DFT results

A neutral vacant thallium site (Va_Tl) in Fr2TlInF6 (Fm-3m) (thallium chemical potential at its upper limit) was studied in DFT (r2SCAN), where its E_f (unrelaxed) equals 3.46 eV and its net moment change equals 1 μ_B.
A neutral vacant calcium site (Va_Ca) in CaAu5 (F-43m) (calcium chemical potential at its upper limit) was studied in DFT (r2SCAN), where its formation enthalpy equals 3.4 eV.
Within r²SCAN+rVV10 on a learned potential's paths, interstitial silver (Ag_i) diffusion in Ag2MgSiTe4 (I-42m) (ion charge: 1, path: the easiest) is found to have a diffusion barrier of 0.20 eV.
The (0001) surface of TiS (P-6m2) (ending in half a plane of S over Ti) was studied in DFT (r2SCAN), where its shift of the outer S atoms toward the vacuum, relative to the slab midplane equals -0.05 angstrom.
strontium perrhenate (SrRe2O8) (P-3m1) was studied in r²SCAN+rVV10, where its enthalpy of formation equals -2.2 eV/atom.
Within r²SCAN+rVV10 with HSE06 band edges, boron incorporated on the phosphorus sublattice (B_P) in zinc-blende indium(III) phosphide (in the growth limit that most favours this defect) (remark: further charges may be stable) is found to have a defect formation energy ΔHD,q (q = 0, EF = EV) of 3.52 eV, a defect formation energy ΔHD,q (q = -1, EF = EV) of 3.63 eV and a defect formation energy ΔHD,q (q = -2, EF = EV) of 4.40 eV.
Within DFT (r2SCAN), a defect pair of chlorine incorporated on the carbon sublattice and nitrogen incorporated on the carbon sublattice (Cl_C–N_C) in 4H-silicon carbide (P6_3mc) is found to have an E_bind for Cl_C^2+ + N_C^+ -> (Cl_C-N_C)^3+ (positive = bound) of -0.73 eV, an E_bind for Cl_C^+ + N_C^+ -> (Cl_C-N_C)^2+ (positive = bound) of 0.00 eV, an E_bind for Cl_C^0 + N_C^+ -> (Cl_C-N_C)^+ (positive = bound) of 0.22 eV and an E_bind for Cl_C^- + N_C^+ -> (Cl_C-N_C)^0 (positive = bound) of 0.51 eV.
Within r²SCAN+rVV10 with HSE06 band edges, a vacant indium site (Va_In) in CdIn4P4Se (R3m) (Wyck. 3a, frac. coords. 0 0 0.59, most defect-favoring growth limit) is found to have a defect formation energy E^f for a mid-gap Fermi level of 3.00 eV.
Within DFT (r2SCAN), a neutral Cu vacancy in Hf3Co8Cu (R3m) (Cu-rich) is found to have an E_f (unrelaxed) of 1.88 eV and a net moment change of -0.6 μ_B.
Interstitial iron (Fe_i) diffusion in ordered crystalline IGZO (charge state +3, unpaired electrons: 5) was studied in RPA+ on r²SCAN's orbitals (remark: this method missed its lab check), where its [0 1 0] migration barrier equals 1.10 eV.
A zinc-on-silicon antisite (Zn_Si) in ZnSiSb2 (I-42d) (in the growth limit that most favours this defect) was studied in r²SCAN+rVV10 with HSE06 band edges (remark: further charges may be stable), where its defect formation energy E^f for a mid-gap Fermi level equals -0.26 eV.
Within hybrid DFT (HSE06), a (11-2)-oriented SrGe(PO4)2 surface (C2/m) (top layer O, then O and 2 O, from the bulk band edges) is found to have an electron affinity (EA) of 2.6 eV.
TaSe2 (Fmm2) was studied in r²SCAN+rVV10, where its minimum Ta–Se interatomic distance equals 2.59 angstrom.
Within r²SCAN+rVV10, C8H12N2NiO4S2 (P2_1) is found to have a monolayer electron affinity χ of 2.15 eV, a monolayer total magnetic moment of 2 μB per formula unit, an out-of-plane distance between a layer's outermost nuclei of 9.68 angstrom, a centre-to-centre layer separation in the crystal of 9.74 angstrom and a shortest distance between atoms in adjacent layers of 2.53 angstrom.
Within hybrid DFT (HSE06), the (110) surface of CuCrZrS4 (Imma) (ending in half a plane of Cu over S, from the bulk band edges) is found to have an electron affinity (EA) of 5.0 eV.
titanium monofluoride (TiF) (R-3m) was studied in r²SCAN+U+rVV10, where its area-normalized exfoliation energy equals 17.4 meV Å⁻², its energy cost per atom of exfoliating a layer equals 33 meV atom⁻¹, its work function W of the 2D sheet equals 4.50 eV, its out-of-plane distance between a layer's outermost nuclei equals 4.73 angstrom and its centre-to-centre layer separation in the crystal equals 6.98 angstrom.
Within r²SCAN+rVV10, the (1-10) surface of C8H18Cu3N12O6S2 (P-1) (ending in H (out of HN) over half a plane of H, N (out of HN) and H) is found to have a calculated energy gap at the surface of 1.09 eV.
In on Si's site in orthorhombic BaSi2 (Pnma) (site 4c at 0.41 0.25 0.59, in the growth that favours it most) was studied in r²SCAN with HSE06 band edges, where its defect formation energy ΔHD,q (q = -1, EF = EV) equals 1.60 eV.
A random alloy of As2Te1.5Se1.5 (C2/m) was studied in r²SCAN+rVV10, where its alloy mixing energy E_mix equals 9.0 meV atom⁻¹, its ΔH_mix/[x(1 − x)] equals 0.060 eV per shared site, its ρ equals 5.66 g cm⁻³ and its (V − V_Vegard)/V_Vegard equals 1.3 %.
Within r²SCAN+rVV10, a (01-1)-oriented C26H22Bi2Br6S4 surface (P-1) (top layer H, then H and Br, from the bulk band edges) is found to have an ionization energy of 5.3 eV.
Within DFT (r2SCAN), the (10-11) surface of Ti2AlC MAX phase (P63/mmc) (ending in half a plane of C over Al) is found to have an E_vac − EF of 4.3 eV.
A magnesium-on-cadmium antisite (Mg_Cd) in Mg2HgCdS4 (I-42m) (in the growth limit that most favours this defect) was studied in r²SCAN with HSE06 band edges (remark: further charges may be stable), where its defect formation energy E^f for a mid-gap Fermi level equals 0.02 eV.
Within r²SCAN+rVV10, a (0001)-oriented Sb4SiTe7 surface (P-3m1) (top layer Te, then Sb, Te and Sb and, on the other side, top layer Te, then Sb, Te and Si) is found to have a mean surface excess energy per unit area of 0.17 J/m^2, an E_cleav of 20.6 meV Å⁻² and a mean direction-averaged surface stress (tensile positive) of 0.3 N/m.
Within DFT (r2SCAN), a (001)-oriented Sc2Rh5P2 surface (P4/mmm) (top layer a half-occupied layer of Sc, then P) is found to have an E_vac − EF of 3.0 eV.
Interstitial O in Li3SbO4 (P2/c) was studied in hybrid DFT (HSE06), where its (+/0) charge transition level above the VBM equals 1.97 eV, its (+/0) charge transition level below the CBM equals 3.17 eV, its (0/2-) charge transition level above the VBM equals 4.11 eV and its (0/2-) charge transition level below the CBM equals 1.03 eV.
Within r²SCAN+rVV10, the (100) surface of Ga4Sb3As (P-43m) (ending in half a plane of Sb over 2 Ga, from the bulk band edges) is found to have an electron affinity (EA) of 4.7 eV.
Ga on La's site in La3GaO6 (Cmc21) (site 8b at 0.19 0.39 0.04) was studied in r²SCAN with HSE06 band edges (remark: further charges may be stable), where its (2+/0) charge transition level above the VBM equals 1.27 eV, its (2+/0) charge transition level below the CBM equals 4.21 eV, its (0/2-) charge transition level above the VBM equals 3.86 eV and its (0/2-) charge transition level below the CBM equals 1.62 eV.
Al on Be's site in Be2SnGeP4 (I-4) (site 2c at 0 0.5 0.25, in the growth that favours it most) was studied in r²SCAN with HSE06 band edges (remark: further charges may be stable), where its defect formation energy E^f for a mid-gap Fermi level equals 0.30 eV.
Carbon incorporated on the oxygen sublattice (C_O) in β-barium orthotitanate (4e (0.14, 0.68, 0.64)) was studied in r²SCAN with HSE06 band edges (remark: further charges may be stable), where its (4+/+) charge transition level above the VBM equals 2.74 eV, its (4+/+) charge transition level below the CBM equals 3.00 eV, its (+/0) charge transition level above the VBM equals 3.19 eV, its (+/0) charge transition level below the CBM equals 2.54 eV, its (0/-) charge transition level above the VBM equals 3.31 eV and its (0/-) charge transition level below the CBM equals 2.43 eV.
Fluorine incorporated on the oxygen sublattice (F_O) in LiZn(CO3)(OH) (Pmn2_1) (Wyck. 2a, frac. coords. 0 0.53 0.94, most defect-favoring growth limit) was studied in r²SCAN with HSE06 band edges, where its defect formation energy ΔHD,q (q = +1, EF = EV) equals -1.40 eV and its defect formation energy ΔHD,q (q = -1, EF = EV) equals 6.23 eV.
a (100)-oriented Mg2CoRh5B2 surface (P4/mbm) (top layer B, then Rh) was studied in DFT (r2SCAN), where its E_vac − EF equals 5.1 eV.
Fluorine incorporated on the oxygen sublattice (F_O) in RbTmP4O12 (P2_1/c) (4e (0.37, 0.03, 0.34)) was studied in r²SCAN with HSE06 band edges (remark: 4f levels left out), where its (+/-) charge transition level above the VBM equals 4.72 eV and its (+/-) charge transition level below the CBM equals 2.85 eV.